Computed values

Crystal, Space group, Case, Theory, Remark, Result
c-Si, -, "Pt_Si-C_i complex, overall spin moment 1 μB when the defect charge is +1, 0 μB when it is 0, metastable arrangement when it is +1", HISS, the same atoms are lower as another defect; the spin is unsure; such values missed their lab check, emission width at 0 K (electron capture at charge +1) 0.12 eV
2H-MoS2, P63/mmc, "Re on Mo's site next to interstitial H, 2H polytype, at the measured lattice, charge 0, Cs symmetry", r2SCAN, -, bond length H-S (at the defect) 1.393 Å; net spin moment 0 μB
Al_Si defect near the interface of SiO2 with the polar faces of Al0.25Ga0.75N, -, "1.9 Å inside the a-SiO2 layer, measured from interface 2 with the N-face (000-1) of Al0.25Ga0.75N, site bonded to 1 N atoms and 3 O atoms", TASK, one site in one model; includes a wider rearrangement of the stack; involves a charge at which the stack's own anions bond to each other; the same calculation in HSE06 missed its lab check, transition level above valence band of Al0.25Ga0.75N (+1/0) 0.07 eV
a-InZnO (In:Zn = 1:2), -, "H atom (neighbours Zn at 1.64 Å (which has 3 O), In at 2.18 Å (5 O); nearest O at 2.56 and 2.60 Å) at interstitial H (charge -1; as H on metal; nearest metals Zn at 1.6 Å, In at 2.2 Å, Zn at 2.4 Å, Zn at 3.1 Å and In at 3.3 Å)", r2SCAN, "such values missed their lab check, which had only other elements; a learned potential made the glass; usually not the lowest form at this charge", quadrupole coupling C_Q of ²H 0.042 MHz; field-gradient asymmetry η 0.43
alpha-GaN, -, "Al_Ga-Zn_Ga complex, charge 0, spin 1/2, about C1 symmetry, nucleus: Ga with 4 N at 1.95 Å, 5.04 Å from the atom with the most spin", DD-PBE0 on HSE06 geometries, "the sign means little, as η is near 1", quadrupole coupling eQVzz/h of ⁶⁹Ga 1.47 MHz
amorphous InGaZnO4 with 6.9 OH per nm², -, "band of the W-F stretch of F bonded to W (the higher in wavenumber of 2 such; one mode per cell) at the reacting site after the step O-H* + O-WF5* → (O)2WF4* + HF (earlier: WF6 binds at O-H and loses F as HF), 1.2 nm² cell", rev-vdW-DF2, "such values missed their lab check in r2SCAN+rVV10; one small patch, and a learned potential made the glass; the product may have lower forms", harmonic wavenumber 665 cm-1
structurally distorted (100)-oriented cubic TaN with a bare surface, -, "surface N atom (bonded to 5 Ta, and to Si of the adsorbate; 0.6 Å below the adsorbate-free surface's top heavy atom) beside intact adsorbed SiH3(NiPr2), coverage 0.65 × 10¹⁴ cm⁻²", r2SCAN+rVV10, "the thin slab distorts; the surface is metastable, as it has a lower form; at best metastable, as a reacted form is lower", shortest bond length N-Ta 2.25 Å; longest bond length N-Ta 2.47 Å; bond length N-Si (to the adsorbate) 1.75 Å
elementary step CH3OH* ⟶ CH2OH* + H* on an Ir(111) surface precovered with hexafluoroacetylacetonate at 1.9 nm⁻², -, "1.61 nm² cell, hfac: hexafluoroacetylacetonate", optB88-vdW//rev-vdW-DF2, the same calculation in rev-vdW-DF2 missed its lab check on clean surfaces' barriers, activation barrier from the adsorbed reactant 1.03 eV; reverse activation barrier from the separately adsorbed products 0.89 eV
aqueous [Ce(C5H7O2)(H2O)6]³⁺, -, "square antiprismatic, singlet, ligand bound by 2 carbonyl O; ligand, in any protonation state: acetylacetonate", ωB97M-V/SMD//B3LYP-D4 with no outer waters, -, intrinsic atomic orbital charge on Ce 1.54 e; intrinsic atomic orbital charge on the acetylacetonate ligand 0.04 e; mean intrinsic atomic orbital charge per water ligand 0.24 e; intrinsic atomic orbital charge on the most positive H 0.442 e
reaction AlH(N(CH3)2)2* → AlH(N(CH3)2)* + N(CH3)2* on Al-terminated D023-ZrAl3(110), -, -, harmonic transition-state theory on rev-vdW-DF2, this method missed its lab check on barriers, "log10 of the forward rate constant in s⁻¹ (200 °C) 4.9; log10 of the forward rate constant in s⁻¹ (300 °C) 6.5; log10 of the forward rate constant in s⁻¹ (400 °C) 7.6; log10 of the backward rate constant in s⁻¹ (300 °C, per site at unit coverages) 4.8; log10 of the reaction probability per collision from the gas (300 °C) 0.0"
antipolar Pbca HfO2 co-doped with 6.25% La on the cation sublattice and 3.12% H on the anion sublattice, -, "cell and ions relaxed to zero stress, single Hf30La2O62H2 SQS cell", LDA, not checked against measurements, shortest edge of the pseudocubic cell 4.981 Å; middle edge of the pseudocubic cell 5.037 Å; longest edge of the pseudocubic cell 5.197 Å
zinc-blende GaAs, F-43m, "B on Ga's site next to a vacancy of As, charge +3, atom: B with 3 As at 2.05 Å, part of the defect", r2SCAN, -, Bader charge of B (ground state) 0.18 e